First-principles data

PBE0-D3(BJ) on r2SCAN+rVV10 geometries run on SiBCN (amorphous, 8 at% H, model formula Si28B24N54C8H10), one Kr atom, at one cell's lowest site, centred 2.6 Å from the nearest atom of the undisturbed glass, closest contact Kr to H 2.64 Å (remark: not checked against measurements; the glass is a bond-switching model) finished: binding energy of the dissolved species in the host (free gas as zero, negative if bound) = -0.06 eV
r2SCAN+rVV10 run on amorphous-phase AlN, one Ar atom, at one cell's lowest site, centred 0.78 Å from the nearest atom of the undisturbed glass, closest contact Ar to Al 2.52 Å (remark: not checked against measurements; a learned potential made the glass; bonds of the glass change) finished: binding energy of the dissolved species in the host (free gas as zero, negative if bound) = 2.97 eV, E_sol(with ZPE) − E_sol(without ZPE) = 0.04 eV
DFT-r2SCAN run on Cu (Fm-3m), interstitial He, most stable site, He next to 4 Cu, He taken from He gas (remark: not checked against measurements) finished: dissolution energy neglecting zero-point vibrations = 4.16 eV, solution energy E_sol including zero-point energy = 4.24 eV
PBE0-D3(BJ) on r2SCAN+rVV10 geometries run on amorphous Si36N22C28H54 (SiCN:H, [H] = 39 at.%), one N2 molecule, at one cell's lowest site, centred 2.75 Å from the nearest atom of the undisturbed glass, closest contact N to H 2.65 Å (remark: not checked against measurements; the glass is a bond-switching model) finished: binding energy of the dissolved species in the host (free gas as zero, negative if bound) = -0.26 eV
HSE06 on r2SCAN geometries run on one extra Ir atom in 7% F fluorosilicate glass (SiOF), charge +3, Fermi level at mid-gap, mean over cells' lowest sites (remark: not checked against measurements; the glass is a bond-switching model) finished: solution energy relative to an isolated Ir atom = 4.73 eV
r2SCAN on r2SCAN+rVV10 geometries run on reduced-density amorphous SiO2, one CO2 molecule, at one cell's lowest site, centred 2.93 Å from the nearest atom of the undisturbed glass, closest contact C to O 2.94 Å (remark: not checked against measurements; the glass is a bond-switching model) finished: binding energy of the dissolved species in the host (free gas as zero, negative if bound) = -0.20 eV
PBEsol on r2SCAN geometries run on added In atom in a-Si2N2O, charge +2, Fermi level at mid-gap, mean over cells' lowest sites (remark: not checked against measurements; a learned potential made the glass; the guest binds to a flaw of the glass in some cells; this method may prefer other sites) finished: formation energy in the In-rich limit (bulk In reference) = 2.98 eV, solution energy relative to an isolated In atom = 0.26 eV
RPBE on r2SCAN geometries run on TiAlN2 (#141), interstitial Mn, an ordered alloy (remark: not checked against measurements) finished: Mn defect formation energy (reference: elemental bulk Mn) = 6.97 eV